Calculated properties

Task: estimate the HSE result for LaZnGe (space group P63/mmc).
Answer: B0 75 GPa

Q: What does PET-OMat-S (machine-learned potential) give for Tl4AsP3S8Se8 (space group C2, #5)?
A: The B0 is 10 GPa.

Task: estimate the r²SCAN result for intermetallic Ca2Ag2GaSn3 (space group Cm, #8) (at 0.5 GPa).
Answer: B0 58 GPa

Q: What does PET-OMat-S (machine-learned potential) give for yttrium scandium antimonide (YScSb) (space group I4/mmm, #139)?
A: The B0 is 68 GPa.

Q: What does r²SCAN give for intermetallic MnPtNi2 (space group P4/mmm, #123)?
A: The B0 is 195 GPa.

Q: What does GFN1-xTB (tight binding) give for intermetallic Pd7Ag (space group Fm-3m, #225)?
A: The B0 is 144 GPa.

Task: estimate the r²SCAN result for Hg3Mg3Se4Te2 (space group P3m1, #156).
Answer: B0 45 GPa

Task: estimate the SevenNet-0 (machine-learned potential) result for ZnAgPO4 (space group I-4, #82).
Answer: B0 51 GPa